Within r²SCAN, rhombohedral ScTi2B6 (R-3m, #166) (remark: doubtful: it includes the strain energy of another functional's geometry) is found to have an E_mix (ref. TiB2 and ScB2, both P6/mmm) of 11.76 meV/atom.